With r2SCAN meta-GGA, we obtain for MnRuSi (Pnma, No. 62) a heat of formation of -0.5 eV per atom.
Calculations on CoCr5O9 (P-1, No. 2) with r2SCANh yield a heat of formation of -2.3 eV per atom.
With DFT (PBE), we obtain for Np3Os4Pt5 (R3m, No. 160) a heat of formation of -0.2 eV per atom.
Calculations on Hf6RhAs2 (P-62m, No. 189) with r2SCAN meta-GGA yield a heat of formation of -0.8 eV per atom.